DFT results

o-HfO$_2$ (Pca2$_1$), F atom occupying an O lattice site (FO), charge 0, spin 1/2, on the O site with 3 Hf at a mean 2.10 Å, about C1 symmetry, nucleus: Hf with 7 O at 2.03 to 2.27 Å, 5.77 Å from the atom with the most spin
functional: r2SCAN on HSE06 geometries
remark: this charge is never the stable one; the electron may be partly the host's own
Voronoi spin population of the atom: 0.004 electrons

diamond cubic Si, Nb in an interstitial position (Nb$_{\mathrm{i}}$), charge +1, spin 1, about C3v symmetry, nucleus: Si with 4 Si at 2.34 to 2.46 Å and 1 Nb at 2.81 Å, 2.81 Å from the atom with the most spin, mean of 3 alike
functional: PBEsol on HSE06 geometries
remark: sensitive to the k-mesh
Voronoi spin population of the atom: 0.045 electrons

alpha-Al$_2$O$_3$ (R$\bar{3}$c), N–C complex (NO–CAl), charge -1, spin 1/2, about C1 symmetry, nucleus: Al with 5 O at 1.87 to 1.99 Å and 1 N at 2.01 Å, 2.87 Å from the atom with the most spin
functional: PBEsol on HSE06 geometries
remark: this charge is never the stable one
Voronoi spin population of the atom: 0.015 electrons

low quartz (SiO$_2$), vacancy–Sn complex (VO–SnSi), charge +1, spin 1/2, about C1 symmetry, nucleus: Si with 4 O at 1.60 to 1.62 Å, 3.31 Å from the atom with the most spin
functional: DD-PBE0 on HSE06 geometries
remark: this charge is never the stable one
Voronoi spin population of the atom: 0.006 electrons

sinoite (Si$_2$N$_2$O), vacancy–B complex (VO–BSi), charge 0, spin 1/2, about C1 symmetry, nucleus: Si with 3 N at 1.73 to 1.74 Å, with the most spin
functional: PBEsol on HSE06 geometries
Voronoi spin population of the atom: 0.623 electrons

HfSiO4 (I41/amd), vacancy of Si, charge -1, spin 1/2, about C1 symmetry, nucleus: Hf with 8 O at 2.08 to 2.26 Å, 3.08 Å from the atom with the most spin
functional: HSE
Voronoi spin population of the atom: 0.003 electrons
integrated d spin density inside the atomic PAW sphere: 0.003 electrons

4H-SiC (P63mc), Mg on Si's site next to a vacancy of Si, 4H polytype, charge +1, spin 3/2, on the quasi-cubic site of Si and the quasi-cubic site of Si, about C1 symmetry, nucleus: Si with 4 C at 1.86 to 1.88 Å, 1.86 Å from the atom with the most spin
functional: HSE
remark: a state with opposed spins is lower; the ground state is unsure
Voronoi spin population of the atom: 0.014 electrons
integrated s spin density inside the atomic PAW sphere: -0.003 electrons
local p-channel spin population (PAW-sphere projection): -0.007 electrons
integrated d spin density inside the atomic PAW sphere: 0.012 electrons

zinc-blende SiGe (F-43m), vacancy of Si, an ordered alloy, charge -2, spin 1, about C3v symmetry, nucleus: Ge with 4 Si at 2.40 to 2.42 Å, 4.12 Å from the atom with the most spin, mean of 6 alike
functional: PBEsol on HSE06 geometries
remark: the ground state is unsure
Voronoi spin population of the atom: 0.028 electrons

zinc blende GaP (F$\bar{4}$3m), P vacancy (VP), charge +2, spin 1/2, about C3v symmetry, nucleus: P with 4 Ga at 2.35 to 2.36 Å, 5.77 Å from the atom with the most spin, mean of 3 alike
functional: HSE
remark: this charge is never the stable one
Voronoi spin population of the atom: 0.006 electrons
local p-channel spin population (PAW-sphere projection): 0.004 electrons

β-Si$_3$N$_4$ (P6$_3$/m), Fe in an interstitial position (Fe$_{\mathrm{i}}$), charge +2, spin 2, about Ci symmetry, nucleus: Si with 4 N at 1.70 to 1.77 Å, 2.83 Å from the atom with the most spin, mean of 2 alike, the lower in isotropic coupling's size of 2 such
functional: DD-PBE0 on HSE06 geometries
Voronoi spin population of the atom: -0.002 electrons

diamond-cubic Ge (Fd$\bar{3}$m), vacancy (VGe), at the measured lattice, charge -1, spin 1/2, about Cs symmetry, nucleus: Ge with 4 Ge at 2.45 to 2.47 Å, 4.21 Å from the atom with the most spin
functional: DD-PBE0 on HSE06 geometries
remark: probably depends on the cell's size; sensitive to the k-mesh
Voronoi spin population of the atom: 0.030 electrons

zinc blende GaAs, C in an interstitial position (C$_{\mathrm{i}}$), charge 0, spin 1, about Cs symmetry, nucleus: Ga with 4 As at 2.41 to 2.44 Å, 3.52 Å from the atom with the most spin, mean of 2 alike
functional: r2SCAN on HSE06 geometries
Voronoi spin population of the atom: 0.043 electrons

rutile SnO$_2$, H–vacancy complex (H$_{\mathrm{i}}$–V$_{\mathrm{Sn}}$), charge -2, spin 1/2, about C1 symmetry, nucleus: Sn with 6 O at 1.94 to 2.13 Å, 2.1 Å from the atom with the most spin
functional: PBEsol on HSE06 geometries
Voronoi spin population of the atom: -0.006 electrons